| compound | symmetry | method | computed smallest direct gap [eV] |
|---|---|---|---|
| monoclinic GeSi3 | C2/m | HSE | 1.405 |
| rhombohedral AlGaS3 | R32 | r2SCAN+D3(BJ) | 2.047 |
| rhombohedral GeSiC3 | R-3m | DFT-LDA | 1.032 |
| orthorhombic AlIn3P2As2 | Cmm2 | r²SCAN | 1.118 |